Simulation summary

1. BAs [P-6m2], 2D form, 4-layer stack: GGA-PBE (remark: doubtful) electron affinity 4.46 eV
2. BiSb3Se2Te4 [Pm], 2D form, 1 monolayer: PBE+D3 (remark: doubtful) electron affinity 4.11 eV
3. In2TeSe [R3m], 2D form, 1 monolayer: rev-vdW-DF2 (remark: doubtful) electron affinity 4.38 eV
4. ZrO2 [P42/nmc], (100) surface, 5.4 Å film: vdW-DF-cx electron affinity 2.43 eV [observed: ZrO2 (phase not stated): electron affinity = 2.5 eV]
5. CdHgS2, thin (11-20)-oriented layer, thickness of about 8 Å, with substitution of the outermost S by Te: rSCAN electron affinity 3.96 eV
6. fluorite CdF2 [Fm-3m], (111) surface, 15.8 Å film: RPBE electron affinity 4.91 eV [observed: CdF2 (fluorite, Fm-3m): electron affinity = 4 eV (single crystal, photoemission yield)]
7. hexagonal InGaO3 [P63/mmc], (10-10) surface, 5.8 Å film: PBE+D3(BJ) electron affinity 4.83 eV
8. WSSe [P-3m1], sheet, 1 layer: LDA (remark: doubtful) electron affinity 3.87 eV
9. nantokite (CuCl), (110) face, 7.5 Å thick film: GGA-PBEsol electron affinity 3.77 eV
10. ZnO, (110) film, about 10 Å thick: HSE06@PBE electron affinity 4.80 eV
11. GaAl2Sb3 [P3m1], (11-20) face, 6.5 Å thick film: HSE electron affinity 4.75 eV
12. Pb3Sn2S5 [C2/m], (010) surface, 4.2 Å film: GGA-PBEsol electron affinity 3.29 eV
13. In2SeS [P-3m1], sheet, 2 layers: HSEsol electron affinity 4.34 eV
14. Mg2ZnO3 [C2/m], (010) face, 4.5 Å thick film: GGA-PBE electron affinity 4.02 eV
15. scheelite-type BaWO4 [I41/a], (001) surface, 6.5 Å film: GGA-PBE electron affinity 2.24 eV
16. In4AlPAs4 [R3m], (11-20) face, 4.3 Å thick film: r²SCAN electron affinity 3.53 eV